{"compound": "bare Cu(100)", "system": "surface Cu atom (bonded to 8 Cu, and to O of the adsorbate; 0.1 Å above the adsorbate-free surface's top heavy atom; one of 4 alike) beside reacted O3 (split into O (on Cu) and O2 (on Cu)), coverage 0.99 per nm²", "method": "PBEsol ΔSCF on r2SCAN+rVV10 geometries", "remark": "other products may be lower", "EB(Cu 2p3/2) (EF = 0, calibrated to one experimental line) [eV]": 932.32, "EB(Cu 2p3/2) − EB(substrate Cu 2p3/2) [eV]": -0.49}